PET-OMat-S (machine-learned potential) run on CuAg (P-3m1) finished: bulk modulus = 108 GPa
PET-OMat-S (machine-learned potential) run on ZnGeN2 (R-3m) finished: formation energy = 0.2 eV per atom
r2SCAN meta-GGA run on ZrV₃C₄ (Pm-3m) finished: density of states within about 0.2 eV of the Fermi level = 0.549 states/eV per atom
DD-r2SCANH run on LiF, biaxially strained by +1.6% in the (110) plane finished: calculated band gap = 15.3 eV; vs expt.: unstrained LiF (Fm-3m): band gap = 13.7 eV (single crystal, optical absorption)
DFT (PBEsol) run on BiS₂ (C2/c) (remark: without LO-TO splitting) finished: highest zone-center phonon = 435 cm⁻¹
HISS run on V2WIn (P4/mmm), on the lattice of Ti2WIn finished: magnetic moment = 1.0 μB per atom
r2SCAN meta-GGA run on CsRbV₂N₄ (F-43m), +1% [110] uniaxial strain finished: calculated smallest direct gap = 0.763 eV
r2SCAN meta-GGA run on CsRb₂KS₂ (P-4m2), +3.6% [100] uniaxial strain finished: volume = 40 Å³ per atom
DD-r2SCANH run on CdMgS₂ (R3m) finished: calculated band gap = 3.6 eV
GW (G0W0 from HSE06) run on bromellite (BeO), [1-100] axis strained by +2%, remaining dimensions unchanged finished: calculated band gap = 11.0 eV; vs expt.: unstrained BeO (bromellite, P63mc): band gap = 10.2 eV
r2SCAN meta-GGA run on Mg₅ZnO₆ (P4/mmm), biaxially strained by +2% in the (001) plane finished: calculated smallest direct gap = 4.405 eV
r2SCAN-L run on TiZrCu (I4mm) finished: formation energy = -0.1 eV per atom